missing N atom near the interface of a Si2N2O film on Si(001), 0.2 Å from interface 1 on the Si side by HSE06 (remark: one site in one model; this method missed its lab check) -> 0/-1 trap level above the silicon valence band edge 0.76 eV
N vacancy with added H and F near the interface of Si3N4 on Si(001), 0.1 Å from interface 1 on the Si side by r2SCAN (remark: one site in one model; the same calculation in HSE06 missed its lab check) -> +1/0 trap level above the silicon valence band edge 0.36 eV
V_Si defect near SiO2-covered Si(001) (model 3), 3.3 Å into the Si from interface 2, Si coordination 4 by TASK (remark: one site in one model; one charge is only metastable; the defect moves or rebonds away from this site; a nearby site is lower; its rebonding leaves an atom further out short of a bond; the same calculation in HSE06 missed its lab check) -> +2/+1 trap level above the silicon valence band edge -0.43 eV
silicon vacancy near the interface of HfO2/SiO2 on the (110) surface of Si, in Si, d = 6.5 Å from interface 1 (top Si(110) face/SiO2), site CN = 4 (Si) by HSE06 (remark: one site in one model; a nearby site is lower; a lower state of another sort isn't counted; a broken-symmetry spin state; this method missed its lab check) -> +1/0 trap level above the silicon valence band edge 0.16 eV, energy from the +1/0 defect level up to the conduction band minimum of silicon 0.97 eV, ε(+1/0) − E_VBM, a-SiO2 3.71 eV, E_CBM(a-SiO2) − ε(+1/0) 3.76 eV, ε(+1/0) − E_VBM, a-HfO2 3.03 eV, E_CBM(a-HfO2) − ε(+1/0) 2.53 eV